First-principles data

[SevenNet-0 (machine-learned potential)] cubic KRbHfCl₆ in F4̄3m: Hill shear modulus = 3.93 GPa, Hill Young's modulus EH = 10.41 GPa, maximum phonon frequency at Γ (simulation cell) = 314.1 1/cm, polycrystalline Poisson's ratio ν (Hill average) = 0.326, polycrystalline P-wave velocity = 2.205 km/s, transverse elastic wave velocity in the polycrystal = 1.120 km/s
[r²SCAN] orthorhombic ScAlN₂ (010) surface in Pna2₁, 6.8 Å slab: E_vac − E_CBM = 1.79 eV
[WC] orthorhombic FeCoB (010) surface in Ima2, 5.0 Å slab: electronic density of states near the Fermi level (within about 0.2 eV) = 0.902 states/eV per atom, near-EF spin polarization = -40.26 %, largest local spin magnetic moment μ_spin = 2.477 Bohr magnetons
[PET-OMat-S (machine-learned potential)] Si3C2Ge in C2221, (110) surface, 13.6 Å film: surface energy σ = 1.30 J/m²